DFT results

r2SCAN+U gives NiMn<sub>3</sub>Cm<sub>4</sub>O<sub>12</sub> in P-1, no. 2 a calculated E<sub>g</sub>^dir of 0.50 eV and a calculated fundamental gap including spin–orbit effects of 0.33 eV.

hybrid DFT (HSE06) gives Pa<sub>2</sub>NHTe<sub>2</sub> in Ibam, no. 72 a calculated E<sub>g</sub> of 0.36 eV.

r2SCAN+U gives Ni<sub>2</sub>S<sub>3</sub>O<sub>12</sub> in C2/c, no. 15 a shortest S–O bond length of 1.46 angstrom and a shortest Ni–O bond length of 2.00 angstrom.

DFT (r2SCAN) gives In<sub>2</sub>PtSr<sub>2</sub> in C2/m, no. 12 an interband part of Im ε(ω) at a photon energy of 0.5 eV of 63, an interband part of Im ε(ω) at a photon energy of 0.75 eV of 38, an interband part of Im ε(ω) at a photon energy of 1 eV of 29, an interband part of Im ε(ω) at a photon energy of 1.25 eV of 18, an interband part of Im ε(ω) at a photon energy of 1.5 eV of 12 and an interband part of Im ε(ω) at a photon energy of 2 eV of 14.

DFT (r2SCAN) predicts that Mn<sub>12</sub>Y<sub>11</sub>C<sub>18</sub> in I-43m, no. 217 has a spontaneous magnetization of 0.067 T and a spin polarization ratio at the Fermi level of -78 %.

hybrid DFT (HSE06) predicts that Na<sub>5</sub>AuO<sub>5</sub>C in Pmm2, no. 25 has a calculated E<sub>g</sub>^dir of 3.18 eV, a calculated fundamental gap including spin–orbit effects of 3.01 eV and a calculated SOC-corrected minimum direct gap of 3.07 eV.

r2SCAN+rVV10 gives La2Fe3 in P-3m1 an elastic stiffness C11 of 106 GPa, an elastic stiffness C12 of 61.4 GPa, an elastic stiffness C13 of 20.4 GPa, an elastic stiffness C33 of 18.2 GPa, an elastic stiffness C44 of 15.6 GPa and an elastic stiffness C14 of 1.4 GPa.

r2SCAN+rVV10 gives GaPb<sub>2</sub>LiCl<sub>6</sub> in R3, no. 146 a m<sub>h</sub>* (ab plane) of 7.0 m₀ and a m<sub>h</sub>* along c of 2.3 m₀.

hybrid DFT (HSE06) predicts that UCdNa<sub>2</sub>Cl<sub>8</sub> in P2/m, no. 10 has a calculated E<sub>g</sub>^dir of 3.27 eV.

r2SCAN+rVV10 gives SnY<sub>2</sub>Te in R-3m, no. 166 a ⟨ε<sub>2</sub>^inter⟩ (800–2500 nm) of 14.

r2SCAN+rVV10 shifted to the HSE06 gap predicts that CrPS<sub>3</sub> in Pnma, no. 62 has a calculated optical absorption onset relative to E<sub>g</sub> of 0.13 eV, a direct optical absorption onset E<sub>onset</sub> at 10 μm⁻¹ of 2.46 eV, a direct absorption coefficient at 589 nm of 3.3 per μm and a maximum theoretical PV efficiency for a 0.5-micrometer-thick absorber (direct absorption only) of 28.5 %.

DFT (r2SCAN) gives ZnMg<sub>3</sub>La in P2<sub>1</sub>/m, no. 11 a volumetric mass density of 3.73 g/cc.